EuIn4 in C2/m by r²SCAN → colour parameter L* 84, a* coordinate in CIELAB color space 0.00, yellowness (b*) -1, CIE 1976 a,b chroma 1
PdRuAs in F4̄3m by r²SCAN → colour parameter L* 75, a* coordinate in CIELAB color space 2, yellowness (b*) 5, CIE 1976 a,b chroma 5
Ga₆CuPd in C2/m by r²SCAN → colour parameter L* 87, a* coordinate in CIELAB color space 0.00, yellowness (b*) -2, CIE 1976 a,b chroma 2
Co2ZnC in R3m by r²SCAN → colour parameter L* 76, a* coordinate in CIELAB color space -2, yellowness (b*) 6, CIE 1976 a,b chroma 6
Y2Pt4Zn3 in Cmce by r²SCAN → colour parameter L* 78, a* coordinate in CIELAB color space 0.00, yellowness (b*) 3, CIE 1976 a,b chroma 3
In₂Zn₃Au₈ in Cmmm by r²SCAN → colour parameter L* 89, a* coordinate in CIELAB color space 0.00, yellowness (b*) 3, CIE 1976 a,b chroma 3
InAgLi₂ in F4̄3m by r²SCAN → colour parameter L* 95, a* coordinate in CIELAB color space -8, yellowness (b*) 25, CIE 1976 a,b chroma 26
Ir₃WTi₄ in P4/mmm by r²SCAN → colour parameter L* 78, a* coordinate in CIELAB color space -1, yellowness (b*) 3, CIE 1976 a,b chroma 3
Hf3GeN2 in P63/mmc by r²SCAN → colour parameter L* 86, a* coordinate in CIELAB color space -1, yellowness (b*) 3, CIE 1976 a,b chroma 3
Sn₄AsTe₃ in P4/mmm by r2SCAN+rVV10 → colour parameter L* 89, a* coordinate in CIELAB color space 3, yellowness (b*) 2, CIE 1976 a,b chroma 3
Y₅Si₂B₈ in P4/mbm by r²SCAN → colour parameter L* 72, a* coordinate in CIELAB color space 0.00, yellowness (b*) 4, CIE 1976 a,b chroma 4
Al₂Y₆CO in Fm3̄m by r²SCAN → colour parameter L* 78, a* coordinate in CIELAB color space 5, yellowness (b*) -2, CIE 1976 a,b chroma 6
CuNi₅Ge₂ in Pbam by r²SCAN → colour parameter L* 83, a* coordinate in CIELAB color space 1, yellowness (b*) 7, CIE 1976 a,b chroma 8
Ru₃FeV₂ in P4/mmm by r²SCAN → colour parameter L* 83, a* coordinate in CIELAB color space -1, yellowness (b*) -1, CIE 1976 a,b chroma 1
AuPt₂Fe in R3̄m by r²SCAN → colour parameter L* 84, a* coordinate in CIELAB color space 2, yellowness (b*) 7, CIE 1976 a,b chroma 8
BaZnGe in P-6m2 by r²SCAN → colour parameter L* 66, a* coordinate in CIELAB color space 13, yellowness (b*) -4, CIE 1976 a,b chroma 13